Calculated properties

the gas-phase oxidative addition Rh(hfac)(CO)2 + HI → RhH(hfac)I(CO)2, hfac: hexafluoroacetylacetonate / ωB97X-D3(BJ) / Hirshfeld charge on Rh in the product: 0.36 e
Al$_{2}$Pt (space group No. 225), N$_\text{i}$, forcing a single Pt atom off its regular site / LAK + defect scattering theory (remark: not checked against measurements; less reliable, as a host atom has left its site) / residual resistivity increase per at.% of defects, dilute limit: 18.5 μΩ cm per at.%
bixbyite In2O3 (space group Ia-3), C on O's site, charge +3, spin 1/2, about C1 symmetry, nucleus: In with 5 O at 2.04 to 2.33 Å, 3.8 Å from the atom with the most spin / DD-PBE0 on HSE06 geometries (remark: this charge is never the stable one; the isotropic part lacks core polarization) / Fermi contact hyperfine parameter a of ¹¹⁵In: 186 MHz / axial hyperfine parameter b for indium-115 (with A∥ = a + 2b): 5.34 MHz
macedonite (O$_{3}$PbTi), Sc$_\text{Pb}$ / DD-RSH-CAM (remark: this method missed its lab check on levels) / ZPL energy for hole capture by the 0 charge state: 3.00 eV / lattice relaxation energy for hole capture by the 0 charge state: 1.10 eV / average phonon energy ⟨ħω⟩ for hole trapping at a defect of charge 0: 78 meV / Huang–Rhys factor (lower bound) for hole capture in the 0 charge state: 14.1 / classical barrier height E$_{b}$ for nonradiative h⁺ capture at q = 0: 0.81 eV / PL peak position for radiative hole capture by the 0 charge state: 1.89 eV
hexagonal La2O3 (space group P-3m1), Zr on La's site next to interstitial O, charge +2, spin 1/2, about C1 symmetry, nucleus: Zr with 6 O at 2.05 to 2.33 Å, part of the defect, 2.33 Å from the atom with the most spin / r2SCAN on HSE06 geometries (remark: the isotropic part lacks core polarization; in a test radical the isotropic part was over 25% off the all-electron value) / ⁹¹Zr anisotropic hyperfine coupling constant b (A∥ = a + 2b): 0.28 MHz
HCOOH(ads) → HCO(ads) + OH(ads) on Cp-precovered Ir(111) (1.9 (Cp) per nm²), A = 1.61 nm² / rev-vdW-DF2 (remark: this method missed its lab check on clean surfaces' barriers; the layer has a lower arrangement that the search missed; the clean surface's cell may differ in width) / transition-state energy relative to that on the clean surface, both referenced to the gas phase: 0.05 eV
non-crystalline SiC hydrogenated to 42 at.% H (cell formula Si$_{40}$C$_{44}$H$_{60}$), reaction Si-CH3 + HBr → Si-Br + CH4 of one molecule with one Si-CH3 bond, at one typical 1.89 Å bond of the attacked SiC4 unit, leaving-group C attached to 3 H and 1 Si, its other bonds at 111°, 111° and 112° to this one / r2SCAN+rVV10 (remark: the glass is a bond-switching model) / zero-point energy correction to the pre-reaction complex energy (relative to the free gas and the empty glass): 0.06 eV / ZPE correction to the barrier measured from the separated reactants (free gas and empty glass): 0.03 eV / change in zero-point energy on reaction, from the free gas and the empty glass to the reacted glass and the free by-product: 0.08 eV
CH$_{3}$CCH$_{2}$* → CH$_{2}$CCH$_{2}$* + H* on Hf/N-terminated HfN(100) / harmonic transition-state theory on rev-vdW-DF2 (remark: this method missed its lab check on barriers) / decadic logarithm of the forward rate coefficient in s⁻¹ at 200 °C: 4.1 / decadic logarithm of the forward rate coefficient in s⁻¹ at 300 °C: 5.5 / decadic logarithm of the forward rate coefficient in s⁻¹ at 400 °C: 6.4 / log10 of the reverse reaction rate per site in s⁻¹ at unit coverages and 300 °C: 4.2
Si vacancy close to the SiO$_{2}$/strained Si$_{0.75}$Ge$_{0.25}$(110) interface (in-plane lattice constant of Si), Si$_{0.75}$Ge$_{0.25}$ side of interface 1, d = 2.9 Å, NN = 2 Ge + 2 Si / HSE06 hybrid DFT (remark: one site in one model; its rebonding leaves an atom further out short of a bond; this method missed its lab check) / isotropic HFCC (73Ge) of the atom with the largest spin population, charge state +1: -79.3 MHz
gaseous MoMeF4, name: tetrafluoro(methyl)molybdenum / binary-encounter-Bethe (BEB) theory on G0W0 levels//ωB97X-D3(BJ) (remark: not checked against measurements) / electron-impact ionisation rate coefficient for Maxwellian electrons at kT = 2 eV: 8.8e-17 m³/s / electron-impact ionisation rate coefficient for Maxwellian electrons at kT = 3 eV: 9.9e-16 m³/s / electron-impact ionisation rate coefficient for Maxwellian electrons at kT = 5 eV: 8.8e-15 m³/s / electron-impact ionisation rate coefficient for Maxwellian electrons at kT = 10 eV: 6e-14 m³/s
hydroxylated m-ZrO$_{2}$($\bar{1}$11) with 4.5 bridging OH per nm², reaction O-H* + Ti(OiPr)4 → O-Ti(OiPr)3* + iPrOH (first ligand exchange), simulation cell of area 1.33 nm² / r2SCAN+rVV10 (remark: not checked against measurements) / E(separated products) − E(separated reactants): -2.75 eV / reaction energy from separated reactants to separated products at the most favorable site found: -2.83 eV / energy of the adsorbed products relative to the separated reactants, prior to desorption: -2.70 eV / energy cost of releasing the product molecule from the surface into the gas phase: -0.05 eV
a-InGaO (In:Ga = 1:5), O atom (bonded to 3 Ga at 1.84 to 1.97 Å), quenched structure 3, no defects / HSE06 on r2SCAN geometries (remark: such values missed their lab check; a learned potential made the glass) / C_Q (e²qQ/h) of ¹⁷O: 5.46 MHz
amorphous Ga-Zn oxide (Ga:Zn = 2:1), Zn atom (bonded to 5 O at 1.97 to 2.13 Å), defect-free, quenched sample 7 / HSE06 on r2SCAN geometries (remark: such values missed their lab check; a learned potential made the glass) / electric quadrupole interaction constant C_Q(⁶⁷Zn): 16.9 MHz
diamond (C), Sn$_\text{C}$–Al$_\text{C}$ pair, global-minimum configuration found for each charge state / r2SCAN meta-GGA (remark: the pair may not be bound) / P$_{min}$ (q = -1, E$_{F}$ at VBM), lowest principal value of the elastic dipole tensor P$_{ij}$ (P > 0 for expansion): 53.1 eV / second-largest principal value of the elastic dipole tensor P$_{ij}$ at q = -1 with the Fermi level at the valence band edge (positive sign for expansion): 73.6 eV / highest principal component of the elastic dipole tensor, P$_{max}$ (charge state -1, Fermi level at the valence band maximum, positive for expansion of the host): 86.0 eV
polar orthorhombic (Pca21) ZrO$_{2}$ with Al on 6.25% of the cation sites and Cl on 3.12% of the anion sites, zero pressure, single Zr$_{30}$Al$_{2}$O$_{62}$Cl$_{2}$ SQS realization, uniform (no nucleation or domain walls) switching via Pbcm with through-plane O displacement past the cations / r2SCAN+rVV10 / mean anion displacement between the two polarization states, relative to the cations: 0.811 angstrom / effective charge per anion over the polarization reversal path: -1.95 e
4H-SiC (space group P63mc), As on Si's site next to vanadium (V, which isn't a vacancy) on Si's site, on the hexagonal site of Si and the quasi-cubic site of Si, net spin 1 μB at charge +1 and 2 μB at charge 0 / DD-r2SCAN + one-dimensional multiphonon theory with HSE06 coupling (remark: other routes probably dominate; such values missed their lab check badly, and real capture can be far faster) / σ$_{n}$ (direct multiphonon, 300 K, q = +1): 6.2e-22 cm²